Computed values

We ran mBJ on MgY2HfO6 (R-3) and found that its hole mass (harmonic mean over directions) is 1.540 m_e.